Computed values

cobalt distannide [I4/mcm, no. 140], Rh at the Co position, 1-in-8 replacement; r2SCAN; cell parameter a 6.327 Å; unit-cell edge length c 5.468 Å; average nearest-neighbor distance at the 10-coordinate dopant site 2.771 Å; relative variation of the volume per atom 1.242 %
Al$_7$As$_5$Sb$_2$ [I$\bar{4}$m2, no. 119]; r2SCAN; cell parameter a 4.116 Å; unit-cell edge length c 40.73 Å
La$_2$Pd$_3$InGa$_4$ [C222, no. 21]; PBEsol; cell parameter a 6.083 Å; cell parameter along the b axis 6.128 Å; unit-cell edge length c 10.66 Å
Fe3Al [Fm-3m], Ge substituting for Al, 1 in 8; r2SCAN; cell parameter a 5.780 Å; average nearest-neighbor distance at the 8-coordinate dopant site 2.493 Å; relative variation of the volume per atom -0.311 %
Fe2P-type Pd$_2$Ge, Al at the Pd position (4-fold site), 5.56% Al doping; r2SCAN; cell parameter a 6.834 Å; unit-cell edge length c 3.366 Å; average nearest-neighbor distance at the 4-coordinate dopant site 2.626 Å; relative variation of the volume per atom 0.538 %
TiMo$_3$S$_7$Se [Pm, no. 6], Cl at the S position (site 6 of 7), 1-in-28 replacement; r2SCAN+D3(BJ); cell parameter a 5.609 Å; cell parameter along the b axis 3.212 Å; unit-cell edge length c 12.30 Å; average nearest-neighbor distance at the 3-coordinate dopant site 2.489 Å; relative variation of the volume per atom 0.334 %
Ti4Ir7Si6 [Im-3m]; PBEsol; cell parameter a 7.850 Å
ScPt$_2$Ag [I4/mmm, no. 139]; r2SCAN; cell parameter a 4.116 Å; unit-cell edge length c 7.778 Å
L12 MnPt$_3$ [Pm$\bar{3}$m, no. 221], Si at the Mn position, 1-in-8 replacement; r2SCAN; cell parameter a 3.905 Å; average nearest-neighbor distance at the 12-coordinate dopant site 2.742 Å; relative variation of the volume per atom -0.244 %
Co$_4$Ga$_3$Ge [P4/mmm, no. 123], Ni at the Co position (8-fold site), 1-in-16 replacement; PBEsol; cell parameter a 2.850 Å; unit-cell edge length c 11.44 Å; average nearest-neighbor distance at the 8-coordinate dopant site 2.478 Å; relative variation of the volume per atom 0.288 %
AuCu I, vanadium at the Cu position, 1-in-16 replacement; r2SCAN; cell parameter a 2.862 Å; unit-cell edge length c 3.579 Å; average nearest-neighbor distance at the 12-coordinate dopant site 2.770 Å; relative variation of the volume per atom 0.903 %
sphalerite-type cadmium telluride, S at the Te position, 1-in-16 replacement; r2SCAN; cell parameter a 6.514 Å; average nearest-neighbor distance at the 4-coordinate dopant site 2.595 Å; relative variation of the volume per atom -1.949 %
Pt$_2$Al$_3$ [P$\bar{3}$m1, no. 164], Ta at the Pt position, 1-in-18 replacement; r2SCAN; cell parameter a 4.229 Å; unit-cell edge length c 5.217 Å; average nearest-neighbor distance at the 11-coordinate dopant site 2.737 Å; relative variation of the volume per atom 1.379 %
WAl$_5$ [P6$_3$22, no. 182], Nb at the Al position (site 3 of 3), 1-in-30 replacement; r2SCAN; cell parameter a 4.888 Å; unit-cell edge length c 8.855 Å; average nearest-neighbor distance at the 12-coordinate dopant site 2.802 Å; relative variation of the volume per atom 0.805 %
Li$_2$MgTiO$_4$ [I$\bar{4}$m2, no. 119]; r2SCAN; cell parameter a 4.033 Å; unit-cell edge length c 8.718 Å
TlTaF6 [Fm-3m]; HSE06; cell parameter a 9.541 Å; volumetric mass density 3.819 g/cc; average nearest-neighbor distance ⟨d$_{NN}$⟩ 2.024 Å; shortest interatomic contact 1.904 Å
Ga$_2$AlB$_3$As$_6$ [Cm, no. 8]; r2SCAN; cell parameter a 16.09 Å; cell parameter along the b axis 3.672 Å; unit-cell edge length c 7.466 Å
PdTeSe [P2$_1$/m, no. 11]; PBEsol; cell parameter a 4.908 Å; cell parameter along the b axis 3.916 Å; unit-cell edge length c 6.727 Å
Sc$_2$PtSn, (110)-cut slab, ~9 Å thick, indexed on the ordered crystal's axes; PBEsol; cell parameter a 4.608 Å; cell parameter along the b axis 7.445 Å; average nearest-neighbor distance ⟨d$_{NN}$⟩ 2.811 Å; vertical distance between the top and bottom atoms 7.244 Å
Fe$_2$PVO$_7$, (010)-cut slab, film thickness ca. 8 Å, Miller–Bravais indices {11-20} in the underlying hexagonal lattice; PBEsol; cell parameter a 4.984 Å; cell parameter along the b axis 6.417 Å; average nearest-neighbor distance ⟨d$_{NN}$⟩ 1.667 Å; vertical distance between the top and bottom atoms 6.986 Å
niobium monosulfide [P$\bar{3}$m1, no. 164], Co at the Nb position, 1-in-18 replacement; r2SCAN; cell parameter a 3.296 Å; unit-cell edge length c 6.612 Å; average nearest-neighbor distance at the 6-coordinate dopant site 2.490 Å; relative variation of the volume per atom -0.197 %
BaTiV$_2$O$_8$ [C2/m, no. 12], P at the O position (site 1 of 3), 1-in-32 replacement; r2SCAN; cell parameter a 8.784 Å; cell parameter along the b axis 5.594 Å; unit-cell edge length c 7.588 Å; relative variation of the volume per atom 1.107 %
Ca$_2$TiO$_4$ [Fddd, no. 70]; HSE06; cell parameter a 6.390 Å; cell parameter along the b axis 10.27 Å; unit-cell edge length c 12.30 Å
ordered BeHg$_{0.5}$Zn$_{0.5}$Te$_2$ [P3m1, no. 156], As at the Te position (next to 1 Be and 3 Zn), 1-in-16 replacement; r2SCAN; cell parameter a 4.170 Å; unit-cell edge length c 14.11 Å; average nearest-neighbor distance at the 4-coordinate dopant site 2.339 Å; relative variation of the volume per atom -2.099 %
MgY2Pd3Al4 [P-4m2]; r2SCAN; cell parameter a 4.138 Å; unit-cell edge length c 11.14 Å
Ru$_6$NiCu$_2$Al$_5$ [P4mm, no. 99], Fe at the Ru position (site 3 of 6), 8.33% Fe doping; r2SCAN; cell parameter a 2.975 Å; unit-cell edge length c 20.43 Å
TiSiC$_2$ [R3m, no. 160], vanadium at the Ti position (site 2 of 2), 1-in-8 replacement; r2SCAN; cell parameter a 3.175 Å; unit-cell edge length c 31.89 Å; average nearest-neighbor distance at the 4-coordinate dopant site 1.927 Å; relative variation of the volume per atom -0.937 %
PbTi$_2$O$_5$ [Pmmn, no. 59]; HSE06; cell parameter a 3.706 Å; cell parameter along the b axis 11.57 Å; unit-cell edge length c 5.297 Å
NiAu$_2$Zn$_2$, (001)-cut slab, ~11 Å thick, indexed on the ordered crystal's axes; PBEsol; cell parameter a 2.938 Å; cell parameter along the b axis 9.265 Å; average nearest-neighbor distance ⟨d$_{NN}$⟩ 2.525 Å; vertical distance between the top and bottom atoms 8.687 Å
PdNi$_4$ [C2/m, no. 12]; PBEsol; cell parameter a 8.342 Å; cell parameter along the b axis 2.552 Å; unit-cell edge length c 6.164 Å; volumetric mass density 10.02 g/cc; average nearest-neighbor distance ⟨d$_{NN}$⟩ 2.441 Å; interaxial angle β in the conventional cell 120.5 °
Ti2InGa [P4/mmm]; r2SCAN; cell parameter a 2.896 Å; unit-cell edge length c 8.194 Å
ilmenite-type ZnSnO3 [R-3], Nb substituting for Sn, 1 in 8; r2SCAN; cell parameter a 5.316 Å; unit-cell edge length c 14.08 Å; average nearest-neighbor distance at the 6-coordinate dopant site 2.020 Å; relative variation of the volume per atom 0.801 %